First-principles data

| Formula | Symmetry | System | Functional | Remark | V/N [Å3/atom] |
|---|---|---|---|---|---|
| PI₃ | R-3, rhombohedral | ε_[1-100] = -1%, uniaxial | DFT (LDA) | doubtful: this method may have relaxed the cell to another structure than the given one | 32.8 |
| Ni4GeSn | P-6m2 | - | DFT-PBEsol | - | 12.5 |
| LuIn₂GaO₆ | P-6m2, hexagonal | - | DFT-r2SCAN | - | 12.8 |
| Sn₂GeSi | P3m1, trigonal | (0001) in-plane biaxial strain of +0.75% | GFN1-xTB (tight binding) | - | 28.2 |